DFT results

a 5-atom Pd cluster on bare CoSi2(111), ending in a Si-Co-Si trilayer, lowest form found, unreacted with the surface by r²SCAN+rVV10 (remark: this method missed its lab check; a larger cell may hold a lower, longer shape; this method wrongly makes the bulk metal magnetic) → E_f/atom, referenced to the bulk metal -0.57 eV
Pd6 cluster on Al(111), most stable structure located, not reacted with the substrate by RPBE (remark: the same calculation in r2SCAN+rVV10 missed its lab check; a larger cell may hold a lower, longer shape; rests on an intact structure that is metastable against reacting with the surface; this method wrongly makes the bulk metal magnetic) → E_f/atom, referenced to the bulk metal -0.71 eV